DFT results

SrAl2SiO3N2 in P212121; r²SCAN; refractive indices for light polarised (along a) 1.832; refractive indices for light polarised (along b) 1.814; refractive indices for light polarised (along c) 1.802
wurtzite GeSi; r²SCAN; refractive indices for light polarised (across c) 3.508; refractive indices for light polarised (along c) 3.648